Simulation summary

[r²SCAN on HSE06 geometries] silicon (Si), divacancy, charge -1, spin 1/2, about Cs symmetry, nucleus: Si with 3 Si at 2.37 to 2.44 Å, 4.36 Å from the atom with the most spin, mean of 2 alike (remark: the ground state is unsure; may not be the lowest state of this charge; may be spin-contaminated; not the lowest state that a search found; the isotropic part lacks core polarization): ²⁹Si isotropic hyperfine coupling constant = -136 MHz, axial spin-dipolar term b of the ²⁹Si A-tensor (A∥ = a_iso + 2b) = -6.07 MHz
[PBEsol on HSE06 geometries] beta-silicon nitride (space group P6_3/m), interstitial N, charge 0, spin 1/2, about Cs symmetry, nucleus: Si with 4 N at 1.68 to 1.71 Å, 1.68 Å from the atom with the most spin (remark: the isotropic part lacks core polarization): ²⁹Si isotropic hyperfine coupling constant = 12.6 MHz, axial spin-dipolar term b of the ²⁹Si A-tensor (A∥ = a_iso + 2b) = -1.30 MHz
[DD-PBE0 on HSE06 geometries] α-quartz SiO2 (space group P3221), N on O's site next to interstitial F, charge -1, spin 1/2, about C1 symmetry, nucleus: Si with 3 O at 1.62 to 1.63 Å and 1 N at 1.69 Å, 1.69 Å from the atom with the most spin (remark: the isotropic part lacks core polarization): ²⁹Si isotropic hyperfine coupling constant = 35.5 MHz, axial spin-dipolar term b of the ²⁹Si A-tensor (A∥ = a_iso + 2b) = -2.95 MHz
[DD-PBE0 on HSE06 geometries] 4H-silicon carbide, defect pair of a N interstitial defect and P incorporated on the Si sublattice, 4H polytype, charge +1, spin 1/2, on the quasi-cubic site of Si, about C1 symmetry, nucleus: Si with 4 C at 1.82 to 1.89 Å, 1.82 Å from the atom with the most spin (remark: the isotropic part lacks core polarization): ²⁹Si isotropic hyperfine coupling constant = 29.1 MHz, axial spin-dipolar term b of the ²⁹Si A-tensor (A∥ = a_iso + 2b) = 1.02 MHz